{"formula": "Ca1 Hg1 Si1", "sg": "P-62m", "xc": "PET-OMAD, Reuss's bound at 300 K (on a structure that the potential relaxed and DFT didn't)", "MLFF Reuss bound on the bulk modulus at room temperature [GPa]": 49}
{"formula": "CaBiO2I", "sg": "I4mm", "xc": "r2SCAN+rVV10", "E_form [eV per atom]": -2.03}
{"formula": "Cd1 Na7 Pb1", "sg": "F222", "xc": "r2SCAN, for the best-conducting or the mean polarisation", "first plasmon energy Ep (best-conducting or mean polarisation) [eV]": 7.40}
{"formula": "Lu1 Ni1 Sn4", "sg": "Cmcm", "xc": "DFT-PBEsol", "volume [Å³ per atom]": 22.0}